DFT results

RPBE predicts that Ga2O3 (space group #12) (β-gallia-type structure, axes b < c < a, β = 104°, in shear on (100) along [011], other stresses relaxed) (remark: not checked against measurements; the crystal gives way abruptly) has an engineering shear strain γ at the ideal shear strength of 19.2 %.
PBEsol predicts that Si3N4 (space group #176) (β-Si3N4-type structure, in shear on (01-10) along [2-1-10], other stresses relaxed) (remark: not checked against measurements) has an engineering shear strain γ at the ideal shear strength of 17.5 %.